r²SCAN+rVV10 run on ordered PtGe₀.₅Si₀.₅, (001) film, slab thickness of about 7 Å, surface indexed in the ordered cell finished: work function φ = 4.9 eV